DD-RSH-CAM gives the Ag interstitial in zinc-blende InSb a nearest-neighbour Ag–Sb distance, charge state +1 of 2.88 Å.